Al₃Mo₂B₂ (space group No. 65), spin-orbit: if heavy by r2SCAN -> electrical resistivity due to phonon scattering at room temperature in the direction of highest conductivity (r²SCAN plus any spin-orbit coupling correction) 12.12 uOhm cm, r2SCAN electrical resistivity anisotropy ratio (max/min, including any SOC correction) 5.46, phonon-limited resistivity at 77 K from the Ziman formula (r2SCAN, including any spin-orbit correction) 1.75 uOhm cm, relative increase in electron-phonon resistivity with temperature at room temperature in r²SCAN (spin-orbit correction included, if any) 0.415 % per K, τ_Drude (300 K, r2SCAN, SOC-corrected where applicable) 11.7 fs, ωp (r2SCAN + SOC correction, if any) 4.90 eV
Sc₄N₃ (space group No. 65), spin-orbit: if heavy by r2SCAN -> electrical resistivity due to phonon scattering at room temperature in the direction of highest conductivity (r²SCAN plus any spin-orbit coupling correction) 17.61 uOhm cm, r2SCAN electrical resistivity anisotropy ratio (max/min, including any SOC correction) 1.93, phonon contribution to the electrical resistivity at 77 K (Ziman formula) 0.98 uOhm cm, relative increase in electron-phonon resistivity with temperature at room temperature in r²SCAN (spin-orbit correction included, if any) 0.489 % per K, τ_Drude (300 K, r2SCAN, SOC-corrected where applicable) 18.3 fs, ωp (r2SCAN + SOC correction, if any) 3.30 eV
Co₂YSi₂ (space group No. 139), spin-orbit: if heavy by r2SCAN -> electrical resistivity due to phonon scattering at room temperature in the direction of highest conductivity (r²SCAN plus any spin-orbit coupling correction) 7.93 uOhm cm, r2SCAN electrical resistivity anisotropy ratio (max/min, including any SOC correction) 2.08, phonon-limited resistivity at 77 K from the Ziman formula (r2SCAN, including any spin-orbit correction) 1.20 uOhm cm, relative increase in electron-phonon resistivity with temperature at room temperature in r²SCAN (spin-orbit correction included, if any) 0.404 % per K, τ_Drude (300 K, r2SCAN, SOC-corrected where applicable) 24.1 fs, ωp (r2SCAN + SOC correction, if any) 4.09 eV
CdTi₂N (space group No. 194), spin-orbit: if heavy by r2SCAN -> electrical resistivity due to phonon scattering at room temperature in the direction of highest conductivity (r²SCAN plus any spin-orbit coupling correction) 19.82 uOhm cm, r2SCAN electrical resistivity anisotropy ratio (max/min, including any SOC correction) 1.47, phonon-limited resistivity at 77 K from the Ziman formula (r2SCAN, including any spin-orbit correction) 2.22 uOhm cm, relative increase in electron-phonon resistivity with temperature at room temperature in r²SCAN (spin-orbit correction included, if any) 0.417 % per K, τ_Drude (300 K, r2SCAN, SOC-corrected where applicable) 15.2 fs, unscreened plasma frequency ωp from the r²SCAN functional 3.81 eV
Sc₂SiS (space group No. 63) by r2SCAN -> electrical resistivity due to phonon scattering at room temperature in the direction of highest conductivity (r²SCAN plus any spin-orbit coupling correction) 27.86 uOhm cm
Nb3Be2Ga2Si2 (space group Immm), spin-orbit: if heavy by r2SCAN -> electrical resistivity due to phonon scattering at room temperature in the direction of highest conductivity (r²SCAN plus any spin-orbit coupling correction) 13.09 uOhm cm, r2SCAN electrical resistivity anisotropy ratio (max/min, including any SOC correction) 2.74, phonon-limited resistivity at 77 K from the Ziman formula (r2SCAN, including any spin-orbit correction) 2.13 uOhm cm, relative increase in electron-phonon resistivity with temperature at room temperature in r²SCAN (spin-orbit correction included, if any) 0.411 % per K, τ_Drude (300 K, r2SCAN, SOC-corrected where applicable) 21.4 fs, ωp (r2SCAN + SOC correction, if any) 3.26 eV
V₂C (space group No. 60), spin-orbit: if heavy by r2SCAN -> electrical resistivity due to phonon scattering at room temperature in the direction of highest conductivity (r²SCAN plus any spin-orbit coupling correction) 40.88 uOhm cm, r2SCAN electrical resistivity anisotropy ratio (max/min, including any SOC correction) 1.81, phonon contribution to the electrical resistivity at 77 K (Ziman formula) 4.29 uOhm cm, relative increase in electron-phonon resistivity with temperature at room temperature in r²SCAN (spin-orbit correction included, if any) 0.426 % per K, τ_Drude (300 K, r2SCAN, SOC-corrected where applicable) 15.4 fs, ωp (r2SCAN + SOC correction, if any) 2.52 eV
TiMo2C3 (space group P63/mmc), spin-orbit: if heavy by r2SCAN -> electrical resistivity due to phonon scattering at room temperature in the direction of highest conductivity (r²SCAN plus any spin-orbit coupling correction) 22.65 uOhm cm, r2SCAN electrical resistivity anisotropy ratio (max/min, including any SOC correction) 1.37, phonon-limited resistivity at 77 K from the Ziman formula (r2SCAN, including any spin-orbit correction) 1.22 uOhm cm, temperature coefficient of resistivity (TCR) due to electron-phonon scattering at room temperature 0.509 % per K, τ_Drude (300 K, r2SCAN, SOC-corrected where applicable) 23.5 fs, ωp (r2SCAN + SOC correction, if any) 2.89 eV
Al₂GaSc (space group No. 123), spin-orbit: if heavy by r2SCAN -> electrical resistivity due to phonon scattering at room temperature in the direction of highest conductivity (r²SCAN plus any spin-orbit coupling correction) 7.10 uOhm cm, r2SCAN electrical resistivity anisotropy ratio (max/min, including any SOC correction) 1.12, phonon-limited resistivity at 77 K from the Ziman formula (r2SCAN, including any spin-orbit correction) 0.77 uOhm cm, relative increase in electron-phonon resistivity with temperature at room temperature in r²SCAN (spin-orbit correction included, if any) 0.393 % per K, τ_Drude (300 K, r2SCAN, SOC-corrected where applicable) 17.6 fs, ωp (r2SCAN + SOC correction, if any) 6.02 eV
Cu₂Pd₂Ba₃ (space group No. 166), spin-orbit: if heavy by r2SCAN -> electrical resistivity due to phonon scattering at room temperature in the direction of highest conductivity (r²SCAN plus any spin-orbit coupling correction) 20.83 uOhm cm, r2SCAN electrical resistivity anisotropy ratio (max/min, including any SOC correction) 1.90, phonon-limited resistivity at 77 K from the Ziman formula (r2SCAN, including any spin-orbit correction) 5.32 uOhm cm, relative increase in electron-phonon resistivity with temperature at room temperature in r²SCAN (spin-orbit correction included, if any) 0.343 % per K, τ_Drude (300 K, r2SCAN, SOC-corrected where applicable) 18.8 fs, unscreened plasma frequency ωp from the r²SCAN functional 3.25 eV
Zr2CBr2 (space group P-3m1), spin-orbit: if heavy by r2SCAN -> electrical resistivity due to phonon scattering at room temperature in the direction of highest conductivity (r²SCAN plus any spin-orbit coupling correction) 35.05 uOhm cm, r2SCAN electrical resistivity anisotropy ratio (max/min, including any SOC correction) 207.60, phonon-limited resistivity at 77 K from the Ziman formula (r2SCAN, including any spin-orbit correction) 5.56 uOhm cm, relative increase in electron-phonon resistivity with temperature at room temperature in r²SCAN (spin-orbit correction included, if any) 0.418 % per K, τ_Drude (300 K, r2SCAN, SOC-corrected where applicable) 22.7 fs, ωp (r2SCAN + SOC correction, if any) 2.03 eV
ScTi2B2N2 (space group P-3m1) by r2SCAN -> electrical resistivity due to phonon scattering at room temperature in the direction of highest conductivity (r²SCAN plus any spin-orbit coupling correction) 17.65 uOhm cm
MoTiSi₄ (space group No. 22), spin-orbit: if heavy by r2SCAN -> electrical resistivity due to phonon scattering at room temperature in the direction of highest conductivity (r²SCAN plus any spin-orbit coupling correction) 22.13 uOhm cm, r2SCAN electrical resistivity anisotropy ratio (max/min, including any SOC correction) 1.26, phonon-limited resistivity at 77 K from the Ziman formula (r2SCAN, including any spin-orbit correction) 1.99 uOhm cm, relative increase in electron-phonon resistivity with temperature at room temperature in r²SCAN (spin-orbit correction included, if any) 0.415 % per K, τ_Drude (300 K, r2SCAN, SOC-corrected where applicable) 18.5 fs, unscreened plasma frequency ωp from the r²SCAN functional 3.22 eV
ScSi (space group No. 141), spin-orbit: if heavy by r2SCAN -> electrical resistivity due to phonon scattering at room temperature in the direction of highest conductivity (r²SCAN plus any spin-orbit coupling correction) 33.72 uOhm cm, r2SCAN electrical resistivity anisotropy ratio (max/min, including any SOC correction) 1.47, phonon-limited resistivity at 77 K from the Ziman formula (r2SCAN, including any spin-orbit correction) 3.05 uOhm cm, relative increase in electron-phonon resistivity with temperature at room temperature in r²SCAN (spin-orbit correction included, if any) 0.409 % per K, Drude scattering time τ at room temperature 15.1 fs, unscreened plasma frequency ωp from the r²SCAN functional 2.93 eV
GaSc₃N (space group No. 221), spin-orbit: if heavy by r2SCAN -> electrical resistivity due to phonon scattering at room temperature in the direction of highest conductivity (r²SCAN plus any spin-orbit coupling correction) 22.03 uOhm cm, r2SCAN electrical resistivity anisotropy ratio (max/min, including any SOC correction) 1.00, phonon-limited resistivity at 77 K from the Ziman formula (r2SCAN, including any spin-orbit correction) 1.85 uOhm cm, relative increase in electron-phonon resistivity with temperature at room temperature in r²SCAN (spin-orbit correction included, if any) 0.418 % per K, τ_Drude (300 K, r2SCAN, SOC-corrected where applicable) 23.0 fs, ωp (r2SCAN + SOC correction, if any) 3.11 eV
Mo (space group No. 229) by r2SCAN -> electrical resistivity due to phonon scattering at room temperature in the direction of highest conductivity (r²SCAN plus any spin-orbit coupling correction) 5.47 uOhm cm